Crystal & Space group & Theory & Remark & Result \\
\hline
Y3Ge5 & Fdd2 & r2SCAN, with faces that a learned potential relaxed and DFT didn't & - & E_f (5 nm NP, from slabs relaxed by MLIP, not DFT) -0.585 eV per atom \\
rhombohedral Li2Tb2Ni15 & R-3m, rhombohedral & r2SCAN meta-GGA & 4f levels left out & calculated band-gap energy 0.00 eV \\
tetragonal MnIrO4 & I4_1md, tetragonal & r2SCANh & the magnetic order is undecided & maximum on-site magnetic moment 2.53 Bohr magnetons; net magnetization 0.00 T \\
monoclinic K4SiO4 (potassium orthosilicate) & P2_1/c, monoclinic & r2SCAN+rVV10 & - & K0 35 GPa \\
β-barium tetraborate(011) & - & r2SCAN meta-GGA & - & specific surface energy 0.79 J m-2 \\
monoclinic Hg(SCN)2 (mercury(II) thiocyanate) & C2/m, monoclinic & r2SCAN meta-GGA & - & energy separation to the next conduction band at the CBM 1.97 eV; minimum splitting between the top two valence bands near the VBM 0.06 eV; effective hole mass mh* along the direction of smallest mass 0.94 m_e; mh* along the heaviest direction 7.81 m_e; depth of the highest opposite-spin valence state below the valence band maximum 0.00 eV; vertical energy spacing from the valence band edge to the next band below 0.27 eV \\
tetragonal perovskite lead titanate & - & r2SCAN meta-GGA & no self-trapped carrier was found & self-trapping energy of the hole polaron 0.00 eV \\
monoclinic CdSnSbP(110) & Cc, monoclinic & r2SCAN+rVV10 & - & semilocal EA 3.97 eV; semilocal ionisation potential IP = E_vac − EV 4.45 eV \\